Simulation summary

At the transition-state theory on r2SCAN+rVV10 level, bis(cyclopentadienyl)dihydridomolybdenum adsorbed on a full inhibitor layer of aniline (bound by aniline → C6H6N* + ½ H2; 2.7 per nm²) on bare (110) face of tungsten (1.48 nm² slab cell, gas phase at 10 Pa) (remark: not checked against measurements; with estimated vibrations) shows a log10 of the fractional coverage of physisorbed or chemisorbed intact molecules in equilibrium with the gas at 250 °C, not counting reactions of -5.2.

At the transition-state theory on optB88-vdW//r2SCAN+rVV10 level, H2 adsorbed on TiN(111) with a full layer of O in the places of the next N, and H on one O in three, carrying the product of O-H* + MoOF$_4$ → O-MoOF$_3$* + HF (0.93 nm² slab cell, gas phase at 10 Pa) (remark: not checked against measurements) shows a log10 of the fractional coverage of physisorbed or chemisorbed intact molecules in equilibrium with the gas at 250 °C, not counting reactions of -6.5.

At the transition-state theory on HSE06-D3(BJ)//r2SCAN+rVV10 level, Mo(CO)6 adsorbed on aminated monoclinic HfO2(001), with 3.8 bridging NH2 and 3.8 bridging OH per nm² (1.06 nm² cell, gas at 10 Pa) (remark: not checked against measurements; the slab has a lower form) shows a log10 of the fractional coverage of physisorbed or chemisorbed intact molecules in equilibrium with the gas at 250 °C, not counting reactions of -6.5.

At the transition-state theory on optB88-vdW//r2SCAN+rVV10 level, tris(acetylacetonato)ruthenium adsorbed on a full inhibitor layer of (dimethylamino)trimethylsilane (bound by SiMe3(NMe2) → SiC5H14N* + ½ H2; 1.9 per nm²) on bare (0001) face of ruthenium (1.57 nm² slab cell, gas phase at 10 Pa) (remark: not checked against measurements; with estimated vibrations) shows a log10 of the fractional coverage of physisorbed or chemisorbed intact molecules in equilibrium with the gas at 250 °C, not counting reactions of -5.0.